Simulation summary

Q: What does r2SCAN meta-GGA give for a (11-20)-oriented Th2N2S surface in P-3m1, trigonal (4.0 Å thin film)?
A: The surface energy is 1.22 J/m².

Q: What does PET-OMat-S (machine-learned potential) give for a (110)-oriented TiPdNiSn surface in F-43m, cubic (11.0 Å thin film)?
A: The surface energy is 1.20 J/m².

Q: What does LAK give for the (11-20) surface of AlBN2 in R3m (8.5 Å film) (remark: doubtful: it includes the strain energy of another functional's geometry)?
A: The surface energy is 1.29 J/m².

Task: estimate the r2SCAN meta-GGA result for the (110) surface of V4Fe5Al in P4/mmm (8.0 Å film) (remark: doubtful).
Answer: surface energy 2.36 J/m²